1. ordered Sn0.25Si0.5Ge0.25 (#42): PW91 energy of mixing ΔE_mix (reference states: SnSi3 and SnGe3, both in space group Fmm2) 12.38 meV atom⁻¹